Simulation summary

We ran HSE06 on monoclinic LiCaYMoO6 (Pc, #7) and found that its calculated band gap is 3.97 eV.
We ran HSE06 on monoclinic Mo2Re3O2N8H5 (Cm, #8) and found that its calculated band gap is 0.84 eV.
We ran HSE06 on orthorhombic CsCdAl2P3 (Ama2, #40) and found that its calculated band gap is 1.36 eV.
We ran TASK on inverse spinel magnesium aluminium oxide (P4122, #91) and found that its calculated band gap is 7.66 eV.